First-principles data

With HSE06 on r2SCAN geometries, we obtain for a Zn atom (bonded to 4 O; 2.45 Å from the defect) at interstitial H (charge -1; as a hydroxyl; nearest metals Ga at 2.4 Å, Zn at 2.4 Å, Zn at 2.8 Å, Zn at 3.0 Å and Zn at 3.1 Å) in amorphous gallium zinc oxide with an atomic Ga:Zn ratio of 1:5 (remark: such values missed their lab check; a learned potential made the glass; metals trap two of the electrons, and in HSE06 such forms are almost never as stable as charge +1; includes a lasting rearrangement of the glass) a ⁶⁷Zn quadrupolar coupling constant C_Q of 19.2 MHz.

Calculations on the ALD surface step NH₃* + F* → NH₂* + HF* on Ir(211) with 12.8 nm⁻² of preadsorbed F (in-plane cell area 1.09 nm²) with r2SCAN+rVV10//rev-vdW-DF2 (remark: the same calculation in rev-vdW-DF2 missed its lab check on clean surfaces' barriers; it binds differently on the clean surface) yield a change in transition-state energy from the clean surface, with both energies relative to the gas of 0.81 eV.

With RPBE on rescaled r2SCAN geometries, we obtain for a freestanding [100]-oriented nanowire, 0.47 nm in diameter, of osmium monosilicide (No. 221) (Os₂Si₂ per period, 4 atoms in total) (remark: run without spin, though it may be magnetic) a g(E_F), electronic density of states per atom at the Fermi level of 0.894 states/(eV atom).

Calculations on the recoil ejection of RuCl from the surface of (0001) surface of ruthenium, initially bare, with 1.3 chlorine atoms added per square nanometer (kick along the outward normal to the group fragment of 1 Ru and 1 Cl as a whole with ligands that it shared with its neighbours, which has 9 Ru-Ru and 2 Cl-Ru bonds to the surface and whose Ru lies 1.95 Å below the highest atom, 0.76 nm² cell at 0 K) with r2SCAN molecular dynamics (remark: this method missed its lab check on differences between elements' cohesive energies; the threshold for a recoil of one of its atoms alone could be quite different) yield a recoil energy threshold of 8.61 eV and a recoil-threshold to frozen-atom-removal energy ratio of 1.00.

Calculations on an In atom (bonded to 5 O at 2.09 to 2.21 Å) in amorphous indium gallium zinc oxide with an atomic ratio of In:Ga:Zn = 5:1:3 (non-defective cell, melt-quench realization 5) with HSE06 on r2SCAN geometries (remark: such values missed their lab check, which had only other elements; a learned potential made the glass) yield a quadrupole coupling constant C_Q of ¹¹⁵In of 246 MHz.

Calculations on the removal of one surface atom as H2O(g) on surface of amorphous HfO₂, initially clean, with HF adsorbed at an areal density of 15.1 nm⁻² (surface area of 1.20 nm² per cell) with HSE06//r2SCAN+rVV10 (remark: not checked against measurements; a rebuilt layer, which a real surface needn't reach; an upper bound; one patch of a glass that a learned potential made) yield a lowest removal energy found among the sites, with any ligands supplied by the surface of 0.76 eV.

Calculations on Al(CH3CH(CH2)CH3)3 adsorbed on Al/Sc-terminated Al3Sc(111) precovered with 15.3 Al per nm² (in-plane cell area 2.03 nm²) with optB88-vdW//rev-vdW-DF2 (remark: the same calculation in rev-vdW-DF2 missed its lab check on clean surfaces; the surface itself rearranges; an adsorbed state may be short-lived) yield an E_ads (negative if bound) of -1.44 eV and a change in adsorbate binding energy from the clean surface (positive = weakened, negative = strengthened) of 0.24 eV.

With r2SCAN on HSE06 geometries, we obtain for Zn_{Ga}–Vac_{As} in zinc blende gallium(III) arsenide (charge -1, spin 1/2, about Cs symmetry, nucleus: Ga with 3 As at 2.51 to 2.64 Å and 1 Ga at 2.88 Å, 3.55 Å from the atom with the most spin, mean of 2 alike) (remark: this charge is never the stable one) a Voronoi spin population of the atom of 0.041 electrons.

Calculations on technetium on the zinc site in zincite (ZnO) (charge +3, spin 1, about C3v symmetry, nucleus: Tc with 5 O at 1.83 to 2.11 Å, part of the defect and with the most spin) with HSE (remark: transition-metal guests' couplings missed their lab check; the orbital term is left out, and may be large) yield a ⁹⁹Tc hyperfine A-tensor eigenvalue with the smallest absolute value of -199 MHz, a ⁹⁹Tc principal hyperfine coupling constant of intermediate magnitude of -390 MHz, a ⁹⁹Tc hyperfine A-tensor eigenvalue with the largest absolute value of -390 MHz and a core-electron part of the hyperfine constant A_iso(⁹⁹Tc) of -79.0 MHz.

Calculations on an O atom (bonded to 2 Ga and 1 Zn; 3.80 Å from the defect) at interstitial H (charge -1; as a hydroxyl; nearest metals Zn at 2.4 Å, Zn at 2.6 Å, Zn at 2.6 Å, Zn at 2.6 Å and Zn at 2.7 Å) in amorphous gallium zinc oxide with an atomic Ga:Zn ratio of 1:2 with HSE06 on r2SCAN geometries (remark: such values missed their lab check; a learned potential made the glass; metals trap two of the electrons, and in HSE06 such forms are almost never as stable as charge +1; includes a lasting rearrangement of the glass) yield a C_Q(¹⁷O) of 4.92 MHz.

Calculations on a Ga atom (bonded to 5 O; 2.72 Å from the defect) at interstitial H (charge -1; as a hydroxyl; nearest metals Ga at 2.2 Å, Ga at 2.7 Å, Ga at 2.7 Å, Ga at 2.8 Å and In at 3.0 Å) in amorphous In-Ga-Zn oxide (In:Ga:Zn = 1:4:1) with r²SCAN (remark: not checked against measurements; a learned potential made the glass; metals trap two of the electrons, and in HSE06 such forms are almost never as stable as charge +1; includes a lasting rearrangement of the glass; without the cell's charged background, about 0.2 eV higher per unit of positive charge; with the core hole its sign may differ) yield an initial-state contribution to the Ga 1s binding energy shift from the average over Ga atoms in the defect-free film of -0.04 eV and an initial-state Ga 1s core-level binding energy shift relative to the same atom in the defect-free structure of 0.09 eV.

With optB86b-vdW, we obtain for ZrSSe over PtSe₂ (S, Zr and Se planes from the bottom up) under AbC AcB-to-AbC BaC sliding (site order bottom to top, uppercase = anion, coherently strained layers) (remark: not checked against measurements; sensitive to the choice of valence shells) an E_b in AbC BaC stacking of 21.74 meV/Å^2, an energy barrier to interlayer sliding away from AbC BaC stacking of 22.41 meV per unit cell, a ΔE_b/A for sliding out of AbC BaC stacking of 1.881 meV/Å^2, an energy barrier to interlayer sliding away from AbC AcB stacking of 6.75 meV per unit cell and a τ_max for interlayer sliding out of AbC BaC stacking of 368 MPa.

Calculations on a single Ti adatom on bare MgO(100) with r2SCAN+rVV10 yield a minimum adatom–O distance at the TS of the lowest-barrier hop of 2.31 angstrom, a transition-state height above the clean surface's topmost atom, for the lowest-barrier hop of 2.00 angstrom, a Bader charge at the transition state for the most favourable hop of 0.11 e and a magnitude of the Hirshfeld atomic spin population N↑ − N↓ of the adatom at the easiest hop's saddle point of 1.82 μ_B.

Calculations on the reaction O-Zr(C5H5)(NMe2)2* + OH → O-Zr(C5H5)(NMe2)(OH)* + NMe2 (ligand's substitution by a radical; following O-H* + ZrCp(NMe2)3 → O-Zr(C5H5)(NMe2)2* + HNMe2; the grafted Zr is bonded to one O of the surface) on α-cristobalite SiO₂(101) with single silanols (one OH per surface Si) at 4.9 per nm² (A = 1.63 nm² per surface cell) with RPBE//r2SCAN+rVV10 (remark: not checked against measurements) yield a net reaction energy including product desorption, from separated reactants to separated products of -2.05 eV.

With r2SCAN on HSE06 geometries, we obtain for Mg_{Zn}–W_{In} in indium gallium zinc oxide (No. 10) (Ga and Zn ordered in rows, charge +1, spin 1, on the In site with 6 O at a mean 2.19 Å, about C1 symmetry, nucleus: Mg with 5 O at 1.96 to 2.21 Å, part of the defect, 3.57 Å from the atom with the most spin) (remark: sensitive to the k-mesh; the isotropic part lacks core polarization) an isotropic hyperfine constant a(²⁵Mg) of -0.41 MHz and an anisotropic ²⁵Mg hyperfine coupling constant b (A∥ = a + 2b) of -0.11 MHz.

With rev-vdW-DF2, we obtain for Al(N(CH3)2) adsorbed on Al/Rh-terminated RhAl(110) precovered with 4.0 Cl per nm² (in-plane cell area 1.01 nm²) a minimum adsorbate–surface Al–Rh distance of 2.56 angstrom, a nearest-neighbour distance from adsorbate Al to surface Al of 2.86 angstrom, a d_Al–N of the adsorbed species of 1.80 angstrom and a d_C–N of the adsorbed species of 1.45 angstrom.

Calculations on Al_{Si}–N_{O} in zirconium orthosilicate (No. 141) (charge +3, spin 1/2, about C1 symmetry, nucleus: Zr with 8 O at 2.02 to 2.44 Å, 3.31 Å from the atom with the most spin) with DD-PBE0 on HSE06 geometries (remark: the isotropic part lacks core polarization) yield a ⁹¹Zr dipolar hyperfine term T (A∥ = a_iso + 2T) of -3.17 MHz.

With r²SCAN, we obtain for V_OH defect (one H inside an O vacancy) in a-In-W-Zn-O with In:W:Zn = 3:1:2 (-1 charge state, H–Zn bond lengths 1.71 Å and 1.87 Å, shortest H···O distance 2.79 Å) (remark: a learned potential made the glass; this method's wavenumbers just missed their lab check) a maximum harmonic vibrational wavenumber of H of 1265 1/cm and a q_Bader(H) of -0.45 e.

Calculations on vanadium aluminium carbide (No. 194) (MAX-phase structure under uniaxial tensile stress along [101̄0], lateral and shear stresses relaxed to zero) with GGA-PBEsol yield a true tensile stress at 30% strain of 31.8 GPa and a true tensile stress at 32.5% strain of 31.0 GPa.

With ωB97M-V/SMD//B3LYP-D4, we obtain for the aqueous cleavage of the Hf-N bond of HfF3-NHHf(OH)3 (a cluster model of the oxidised surface of a nitride of Hf) by water (3 further explicit waters, in pure water, hydrolysis) (remark: this method missed its lab check; the metal has fewer neighbors than in many solids, so may react far more easily than its film; the metal may hold too few waters; ωB97M-V's barriers on metals are below measured ones; forms with a further bridge, which can be much lower, were left out) a Δ‡G at 25 °C (greatest increase from the reactants or any preceding local minimum) of 60.2 kJ/mol and a log10(k_Eyring/s⁻¹) per bond at 25 °C in pure water of 2.3.

With PBEsol on rescaled RPBE geometries, we obtain for vacancy-trapped chlorine in elemental iron (No. 229) (FM, equilibrium vacancies, p(HCl) = p(H₂) = 1 bar, compound formation neglected) (remark: not checked against measurements) a log₁₀ solubility of Cl (Cl/host atomic ratio) at 100 °C of -47.1, a log₁₀ solubility of Cl (Cl/host atomic ratio) at 400 °C of -27.4 and a log₁₀ solubility of Cl (Cl/host atomic ratio) at 800 °C of -18.2.

With r2SCAN+rVV10, we obtain for diamond(111), with one H on each top C atom, after replacing 9.1 H per nm² by Cl (surface area of 0.88 nm² per cell) a n_bb,broken per simulation cell of 0.

With HSE, we obtain for Al_{Zr}–Vac_{O} in hafnium zirconate (No. 7) (polar orthorhombic phase, Hf and Zr in alternate (001) planes, charge 0, spin 1/2, on the O site with 2 Hf and 2 Zr at a mean 2.19 Å, about C1 symmetry, nucleus: Hf with 6 O at 2.03 to 2.25 Å, 3.44 Å from the atom with the most spin) (remark: hardly checked against measurements for such a metal; the isotropic part lacks core polarization) a ¹⁷⁷Hf HFC principal value A_ii (lowest in magnitude) of 5.61 MHz, a ¹⁷⁷Hf A-tensor eigenvalue of intermediate magnitude of 8.52 MHz and a largest-magnitude principal value of the ¹⁷⁷Hf hyperfine tensor of 25.3 MHz.

Calculations on polar orthorhombic (Pca21) ZrO2 with uncompensated vacancies on 3.12% of the O sites ((111) film at 0% biaxial strain, Zr32O62 cell) with r2SCAN+rVV10 yield an average bond length of Zr of 2.143 angstrom.